First-principles data

r2SCAN meta-GGA run on GaTi (#62) finished: volume = 15.7 Å³ per atom
BLYP run on Ni4Pt2Mn2Fe (#71) (remark: not the ground state) finished: density of states within about 0.4 eV of the Fermi level = 1.334 states/eV per atom, spin polarisation near the Fermi level = 12.37 %, largest spin moment on one atom = 2.859 μB
HSE06 hybrid DFT run on Y3Mg2Al (P4/mmm), on the lattice of Y3Ag2Al finished: calculated band gap = 0.00 eV
N12 run on Tl4H4TeSe3 (#1) finished: mean electron effective mass = 0.22 electron masses
PET-OMat-S (machine-learned potential) run on NbNiPd (I4mm) finished: lowest optical phonon at the zone centre (negative if imaginary) = 157.9 cm⁻¹
mBEEF run on Zn4AgLiAu6 (#139) finished: density of states within about 0.4 eV of the Fermi level = 0.245 states/eV per atom
HSE06 hybrid DFT run on VCdAg2Te4 (#121), -1.5% axial strain along [001] at fixed cross-section finished: calculated band gap = 0.00 eV
OFR2 run on MgAuPtAl (F-43m) finished: density of states within about 0.2 eV of the Fermi level = 0.279 states/eV per atom, mean Fermi velocity = 11.71 10⁵ m/s
r2SCAN meta-GGA run on ordered Hg0.2Cd0.8Se0.2Te0.8 (#160), -0.75% isotropic strain within the (0001) plane finished: volume = 33.7 Å³ per atom
GGA-PBEsol run on PbMg2GeAs4 (#82) (remark: doubtful: the gap is so narrow that the bands may be inverted) finished: hole mass (harmonic mean over directions) = 0.087 m_e
GGA-PBEsol run on TiNa2Rb2Te4 (#21) finished: hole mass (harmonic mean over directions) = 0.799 m_e, highest zone-centre vibration of the computed cell = 284.6 cm⁻¹
MACE-MPA-0 (machine-learned potential) run on KBa2SbO (P4/mmm) finished: bulk modulus = 43 GPa
DFT-LDA run on Ni2HfCa (#123) finished: density of states within about 0.2 eV of the Fermi level = 0.640 states/eV per atom, mean Fermi velocity = 4.014 10⁵ m/s
r2SCAN meta-GGA run on NaK3Br4 (Cmmm) finished: mean electron effective mass = 0.38 electron masses
PET-OMAD-S (machine-learned potential) run on Al4GaAs3N2 (#160) finished: shear modulus (Hill average) = 34.49 GPa, Young's modulus (Hill average) = 91.39 GPa, elastic constant C11 = 121.2 GPa, elastic constant C12 = 66.23 GPa, elastic constant C13 = 54.95 GPa, elastic constant C33 = 199.8 GPa
DFT-LDA run on ordered Ge0.5Sn0.5PbC (#119) finished: formation energy = 1.07 eV per atom